DFT results

Q: What does r2SCAN give for an O vacancy with added F near the interface of amorphous SiO2 on amorphous InGaZnO4 (0.7 Å into the amorphous InGaZnO4 from interface 2) (remark: one site in one model; a lower structure may be missing; not checked against measurements)?
A: The energy change on passivation, atoms exchanged with F2 molecules, Fermi level at midgap of amorphous InGaZnO4 (negative if exothermic) is -3.47 eV and the reaction energy of passivation by HF with release of 1/2 H2, Fermi level at midgap of amorphous InGaZnO4 (negative = exothermic) is -0.65 eV.